Simulation summary

1. Mg2BeO3 (Pm): DFT (r2SCAN) E_form -2.9 eV atom⁻¹
2. Co8Al (I4/mmm): DFT (r2SCAN) E_form -0.1 eV atom⁻¹
3. Li27Mg6Mn5N22 (P1): r2SCANh E_form -0.6 eV atom⁻¹
4. AcCoNi4 (Cmmm): DFT (r2SCAN) E_form -0.1 eV atom⁻¹